Computed values

compound	symmetry	theory	result
rhombohedral Sc₃AuN	R3̄c, rhombohedral	DFT (r2SCAN)	L* (CIELAB colour) 68; a* (CIELAB colour) 1; CIELAB yellow-blue coordinate b* -1; chroma (C*_ab) 1
orthorhombic Ba₇SbSe₅	Cmcm, orthorhombic	r²SCAN+rVV10	electronic density of states N(E_F) with SO coupling 0.12 per eV per atom
monoclinic CaBiNiO₅	P2₁/c, monoclinic	hybrid DFT (HSE06)	calculated min. direct gap 2.49 eV; calculated band gap in the presence of spin-orbit coupling 2.45 eV
tetragonal TiNbZn	P4/nmm, tetragonal	DFT (r2SCAN)	Re(ε) at 633 nm -9.5; imaginary dielectric function ε_2(633 nm) 23
orthorhombic C₁₈H₁₂BeN₂O₂S₂	Aea2, orthorhombic	r²SCAN+rVV10	ΔH_f -0.17 eV/atom
monoclinic Co₃Sn(PO₄)₄	Pm, monoclinic	r²SCAN+U	second-order elastic constant C46 3.9 GPa
triclinic C₉H₁₉NO₇	P1, triclinic	DFT (r2SCAN)	band gap E_g neglecting spin-orbit coupling (r2SCAN) 5.26 eV
monoclinic ordered BaI₁.₅Br₀.₅	C2/m, monoclinic	r²SCAN+rVV10	splitting of the top two valence bands 0.05 eV
C10H7Br2NO3S	P-1	r²SCAN+rVV10	electron occupation of the 2p subshell per nitrogen atom 3.5; occupied N 2p band center relative to the valence band maximum -5.77 eV; electron occupation of the 3p subshell per sulfur atom 3.7; occupied S 3p band center relative to the valence band maximum -3.76 eV; electron occupation of the 4p subshell per bromine atom 4.9; occupied Br 4p band center relative to the valence band maximum -2.63 eV
hexagonal BaIr	P6₃/mmc, hexagonal	r²SCAN+rVV10	electron occupation of the 5p subshell per barium atom 6.0; normalized first moment of the occupied Ba 5p projected density of states about E_F -13.77 eV; electron occupation of the 5d subshell per iridium atom 8.2; normalized first moment of the occupied Ir 5d projected density of states about E_F -2.72 eV
Li6Gd(BO3)3	P21/c	DFT (r2SCAN)	maximum local spin magnetic moment μ_spin within a sphere 6.87 Bohr magnetons; energy difference E_non-AM − E_AM between the most stable non-altermagnetic and altermagnetic orders 0.0 meV per magnetic atom
monoclinic K₂PaTe₃	C2/m, monoclinic	r²SCAN+rVV10	magnitude of the Pa spin magnetic moment with spin-orbit coupling 0.98 Bohr magnetons
CeCdCl6	C2/m	r²SCAN+rVV10	ΔH_f -1.92 eV/atom
monoclinic C₆H₃KN₂O₄	Cc, monoclinic	r²SCAN+rVV10	calculated band-gap energy 2.65 eV
LiPbNpO5	C2/c	hybrid DFT (HSE06)	calculated band-gap energy 2.89 eV
La4Sn2Bi	I-42d	DFT (r2SCAN)	modulus of elasticity in shear 26.0 GPa; E-modulus 66.6 GPa; Poisson's ratio (μ) 0.28; D_calc 6.94 g/cm3; B 50.0 GPa; universal anisotropy index (5G_V/G_R + K_V/K_R − 6) 0.19
trigonal ScZr₃Zn₈	P3m1, trigonal	DFT (r2SCAN)	resistivity × MFP, worst axis 19.1 ×10⁻¹⁶ Ω m²; transport spin polarization -33 %
monoclinic K₂Tl₂PtO₆	C2/m, monoclinic	DFT (r2SCAN)	CBM effective mass 0.66 mₑ
C8H18N3S3V	P21	r²SCAN+rVV10	modulus of elasticity in shear 7.1 GPa; E-modulus 18.0 GPa; Poisson's ratio (μ) 0.27; D_calc 1.62 g/cm3; B 12.7 GPa; universal anisotropy index (5G_V/G_R + K_V/K_R − 6) 2.3
MnSn3Br6Cl2	C2/m	r²SCAN+U+rVV10	NN Mn–Br separation 2.69 Å; NN Sn–Cl separation 2.83 Å
monoclinic MgCrSi₂O₆	P2₁/c, monoclinic	hybrid DFT (HSE06)	largest sphere-integrated Cr moment magnitude 3.15 Bohr magnetons
monoclinic Ba₆Au₂AsI₃	C2/m, monoclinic	r²SCAN+rVV10	electron occupation of the 5p subshell per barium atom 6.0; occupied Ba 5p band center relative to the valence band maximum -14.42 eV; electron occupation of the 5d subshell per gold atom 9.8; occupied Au 5d band center relative to the valence band maximum -4.65 eV; electron occupation of the 4s subshell per arsenic atom 1.8; occupied As 4s band center relative to the valence band maximum -9.78 eV
KLu(CO3)2	C2/c	r²SCAN + spin-orbit coupling	magnitude of the valence-band spin splitting 0.00 meV; spin-splitting parameter α of the valence band 0.00 eV Å; spin-splitting energy ΔE (CB) 0.00 meV; SOC-induced spin-splitting parameter α (conduction band) 0.00 eV Å
K3PuSb2Te6	C2/m	r²SCAN+rVV10	volume per atom 35.7 Å3/atom